First-principles data

Q: What does PBE give for F3LiPb [Pm-3m, no. 221]?
A: The energy of formation is -2.5 eV per atom.

Task: estimate the r²SCAN result for Ba2EuNbO6 [C2/m].
Answer: energy of formation -3.2 eV per atom

Q: What does r2SCAN+rVV10 give for Ta4Ni5Ge5 [I-4]?
A: The energy of formation is -0.3 eV per atom.

Task: estimate the r²SCAN result for Au3Sn [Pmmn, no. 59].
Answer: energy of formation 0.0 eV per atom